Hg1 Pt3 in #221, gallium on the mercury site (Ga_{Hg}), site fraction 1/8; PBEsol; ΔE_sub: -1.75 eV
B1 Br2 N1 Y2, oxygen on the nitrogen site (O_{N}) in a sheet, site fraction 1/4; PW91 (remark: doubtful: it includes the strain energy of another functional's geometry); ΔE_sub: -2.30 eV
C54-TiSi2, manganese on the titanium site (Mn_{Ti}), site fraction 1/12; PBE; ΔE_sub: 1.02 eV
F2 Pb1 in #71, gallium on the lead site (Ga_{Pb}), (110)-oriented, in-plane biaxial strain of +1.6%, 1 of 8 sites doped; MACE-MPA-0 (machine-learned potential); ΔE_sub: 1.25 eV